Computed values

DFT (r2SCAN) run on monoclinic hafnia (space group #14), Cu_Hf center, N↑ − N↓ equivalent to 1 μB at q = 0 and 2 μB at q = -1, higher-lying local minimum at q = -1 (remark: the same atoms are lower as another defect; a lower electronic state was found; such values missed their lab check) finished: Franck–Condon relaxation energy in charge state -1 after a vertical transition from charge state 0 = 1.61 eV
DFT (r2SCAN) run on 4H-silicon carbide, F_C center, cubic-like C lattice site (k), N↑ − N↓ = 1 at charge 0 and 0 at charge -1 (moments in μB), local-minimum but not lowest-energy structure at charge -1 (remark: one charge would lose its carrier to a band; such values missed their lab check) finished: Franck–Condon relaxation energy in charge state 0 after a vertical transition from charge state -1 = 0.48 eV, mean number of phonons emitted (Huang–Rhys factor) on relaxing in charge state 0 from the charge -1 geometry = 9.8, effective vibrational energy ħΩ of the charge 0 state along the 0/-1 configuration coordinate = 43 meV, Franck–Condon relaxation energy in charge state -1 after a vertical transition from charge state 0 = 0.31 eV, mean number of phonons emitted (Huang–Rhys factor) on relaxing in charge state -1 from the charge 0 geometry = 5.6, effective vibrational energy ħΩ of the charge -1 state along the 0/-1 configuration coordinate = 45 meV
DFT (r2SCAN) run on beta-silicon nitride, Pd_Si center, μ_tot(q = +1) = 1 μB, μ_tot(q = 0) = 2 μB (remark: the spin is unsure; from an extrapolated curve; such values missed their lab check) finished: Franck–Condon relaxation energy in charge state +1 after a vertical transition from charge state 0 = 0.46 eV, mean number of phonons emitted (Huang–Rhys factor) on relaxing in charge state +1 from the charge 0 geometry = 11
HISS run on diamond cubic Si (space group Fd-3m), interstitial Ge, net spin 0 μB at charge 0 and 1 μB at charge -1 (remark: such values missed their lab check) finished: Franck–Condon relaxation energy in charge state 0 after a vertical transition from charge state -1 = 0.06 eV, mean number of phonons emitted (Huang–Rhys factor) on relaxing in charge state 0 from the charge -1 geometry = 3.0, effective vibrational energy ħΩ of the charge 0 state along the 0/-1 configuration coordinate = 22 meV, Franck–Condon relaxation energy in charge state -1 after a vertical transition from charge state 0 = 0.06 eV, mean number of phonons emitted (Huang–Rhys factor) on relaxing in charge state -1 from the charge 0 geometry = 2.8, effective vibrational energy ħΩ of the charge -1 state along the 0/-1 configuration coordinate = 21 meV
DFT (r2SCAN) run on alpha-quartz silicon dioxide, Re_Si center, N↑ − N↓ equivalent to 1 μB at q = 0 and 2 μB at q = -1, higher-lying local minimum at q = -1 (remark: such values missed their lab check) finished: Franck–Condon relaxation energy in charge state 0 after a vertical transition from charge state -1 = 1.32 eV, mean number of phonons emitted (Huang–Rhys factor) on relaxing in charge state 0 from the charge -1 geometry = 36, effective vibrational energy ħΩ of the charge 0 state along the 0/-1 configuration coordinate = 30 meV, Franck–Condon relaxation energy in charge state -1 after a vertical transition from charge state 0 = 1.40 eV, mean number of phonons emitted (Huang–Rhys factor) on relaxing in charge state -1 from the charge 0 geometry = 35, effective vibrational energy ħΩ of the charge -1 state along the 0/-1 configuration coordinate = 33 meV